Computed values

[r2SCAN] trigonal Fe₃Ir₄Si (space group P-3m1): density = 15.01 g/cm³, cohesive energy = 6.14 eV/atom, states at Fermi level = 0.544 per eV per atom
[PBEsol] hexagonal Li₂NbO₂F (space group P6₃/mmc): density = 4.85 g/cm³
[r2SCAN] NaCa3TiO5 (space group C2/m): density = 3.55 g/cm³, energy above competing phases = 49 meV/atom, cohesive energy = 5.59 eV/atom
[r2SCAN] tetragonal Be₂(SO₄)F₂ (space group I-42m): density = 1.90 g/cm³, energy above competing phases = 13 meV/atom, cohesive energy = 5.10 eV/atom
[r2SCAN] RbFeTi2O6 (space group P2/m): density = 3.97 g/cm³, energy above competing phases = 120 meV/atom, cohesive energy = 5.81 eV/atom
[r2SCAN] tetragonal LaCuBi₂ (space group P4/nmm): density = 9.58 g/cm³, energy above competing phases = 22 meV/atom, cohesive energy = 3.73 eV/atom, states at Fermi level = 0.34 per eV per atom
[r2SCAN+U] tetragonal Ba₂CuUO₆ (space group I4/m): density = 7.50 g/cm³, energy above competing phases = 22 meV/atom
[r2SCAN] orthorhombic Nb₆SiB (space group Amm2): density = 7.69 g/cm³, energy above competing phases = 136 meV/atom, cohesive energy = 6.53 eV/atom, states at Fermi level = 0.65 per eV per atom
[r2SCAN+rVV10] Li2PdCl4 (space group C2/m): density = 3.19 g/cm³, energy above competing phases = 35 meV/atom, cohesive energy = 3.33 eV/atom
[r2SCAN] rhombohedral Cr₂S₃ (space group R-3c): density = 3.89 g/cm³, energy above competing phases = 7 meV/atom, cohesive energy = 4.20 eV/atom [observed: Cr2S3 (phase not stated): density 3.77 g/cm³ (292 K), cohesive energy 4.05 eV per atom (heats of formation)]
[PBEsol] cubic KIr₄O₈ (space group F-43m): density = 8.63 g/cm³, states at Fermi level = 1.04 per eV per atom
[r2SCAN+rVV10] LuCl3 (space group P63/mmc): density = 3.80 g/cm³, energy above competing phases = 116 meV/atom, cohesive energy = 4.64 eV/atom [observed: LuCl3 (monoclinic, C2/m): density 3.98 g/cm³ (298 K, X-ray density)]
[r2SCAN] tetragonal CaLa₃Ni₄O₁₂ (space group P-42m): density = 6.70 g/cm³, energy above competing phases = 19 meV/atom, cohesive energy = 5.66 eV/atom, states at Fermi level = 0.09 per eV per atom
[PBE] tetragonal TiIrCu (space group I4mm): density = 11.80 g/cm³, energy above competing phases = 78 meV/atom, cohesive energy = 5.87 eV/atom, states at Fermi level = 0.22 per eV per atom
[r2SCAN+rVV10] tetragonal CoRuP (space group P4/nmm): density = 8.44 g/cm³, energy above competing phases = 158 meV/atom, cohesive energy = 5.43 eV/atom, states at Fermi level = 0.81 per eV per atom
[r2SCAN] monoclinic RbSn (space group C2/c): density = 3.84 g/cm³, energy above competing phases = -128 meV/atom, cohesive energy = 2.37 eV/atom